* a-InGaZnO4 at a low density of 5.24 g/cm³, O atom (bonded to 1 In and 2 Ga at 1.85 to 2.17 Å), pristine, quenched model 5: r²SCAN (remark: such values missed their lab check; a learned potential made the glass) quadrupole coupling C_Q of ¹⁷O 4.05 MHz, field-gradient asymmetry η 0.82